Computed values

Crystal  Symmetry  Theory  Result
monoclinic Al3 La1 O6  C2/c  r²SCAN  La 5d PDOS per atom integrated over occupied states 1.1; barycentre of the filled part of the La 5d band referenced to the valence band edge Ev -2.34 eV; La 4f PDOS per atom integrated over occupied states 0.2; barycentre of the filled part of the La 4f band referenced to the valence band edge Ev -1.61 eV; Al 3p PDOS per atom integrated over occupied states 0.7; barycentre of the filled part of the Al 3p band referenced to the valence band edge Ev -3.03 eV
monoclinic Br8 Hg2 Pd1 Rb2  C2/m  r2SCAN+rVV10  Rb 4p PDOS per atom integrated over occupied states 6.0; barycentre of the filled part of the Rb 4p band referenced to the valence band edge Ev -9.66 eV; Hg 5d PDOS per atom integrated over occupied states 9.9; barycentre of the filled part of the Hg 5d band referenced to the valence band edge Ev -6.30 eV; Pd 4d PDOS per atom integrated over occupied states 8.9; barycentre of the filled part of the Pd 4d band referenced to the valence band edge Ev -1.43 eV